Cu₂Sn₂As₃Sb in C2 | r²SCAN | density of states within about 0.4 eV of the Fermi energy: 0.422 states/eV per atom
Cs2Ni3S4 in Fmmm | PET-OMat-S (machine-learned potential) | average volume per atom: 25.0 A^3/atom
Mn-Al-Ga compound Mn₂Al₃Ga₃ in C222 | optB86b-vdW (remark: doubtful: it includes the strain energy of another functional's geometry) | enthalpy of mixing ΔH_mix from the I4/mmm end members MnAl₃ and MnGa₃: -11.56 meV/atom
AlInGa₄SeS₅ in Cm | rev-vdW-DF2 | average electron effective mass: 0.18 m_0
neptunium osmium silicide NpOs₂Si₂ in I4/mmm, (100) face, thickness t = 4.1 Å | r²SCAN (remark: doubtful) | calculated E_g: 0.00 eV
Co3Ag in P-6m2, Mg substituting for Ag, 1 in 9 | PBEsol (remark: doubtful) | substitution energy: -0.98 eV
Ti-Ni compound Ti₃Ni, thin film exposing the (001) face, with a thickness of about 8 Å | PBEsol | a-axis length: 6.358 Å | lattice parameter b: 9.144 Å | avg. NN distance r_NN: 2.444 Å | separation of the outermost nuclei along the surface normal: 6.132 Å
Sc6S2Se in C2/m | r²SCAN | average volume per atom: 20.1 A^3/atom